DFT-r2SCAN gives hexagonal NaCaYH6 (space group P-6) a compression modulus of 49 GPa.